Computed values

r2SCAN+rVV10 run on EtSH adsorbed on Ir(111), with a quarter layer of O in fcc hollows (2×2), molecular adsorption, coverage 0.98 nm⁻² finished: length of the shortest adsorbate-to-surface S-Ir bond = 2.32 Å, largest change in sulfur-hydrogen bond length on adsorption = 0.010 Å